r2SCAN+rVV10 on rescaled r2SCAN geometries predicts that interstitial fluorine (F(i)) diffusion in molybdenum mononitride in Pnma (remark: not checked against measurements; the small cell strains the saddle, raising its energy) has an E_m (3D diffusion, without ZPE) of 2.57 eV and a 3D diffusion barrier with r2SCAN zero-point correction of 2.54 eV. DFT (r2SCAN) predicts that interstitial phosphorus (P(i)) diffusion in ruthenium dioxide in P4_2/mnm (remark: not checked against measurements; run without spin, though r2SCAN would give the crystal moments; a lower path may have been missed) has an E_m (3D diffusion, without ZPE) of 1.78 eV and a ZPE-corrected migration barrier for 3D diffusion of 1.74 eV. DFT (r2SCAN) gives interstitial helium (He(i)) diffusion in pentatitanium trisilicide in P6_3/mcm (remark: not checked against measurements) an E_m (3D diffusion, without ZPE) of 2.46 eV and a ZPE-corrected migration barrier for 3D diffusion of 2.48 eV. RPBE on rescaled r2SCAN geometries gives interstitial boron (B(i)) diffusion in zirconium disilicide in Cmcm (resting state: B_Si + kicked-out Si) (remark: not checked against measurements; an unconverged hop may be higher) an E_m (3D diffusion, without ZPE) of 1.11 eV and a 3D diffusion barrier with r2SCAN zero-point correction of 1.12 eV.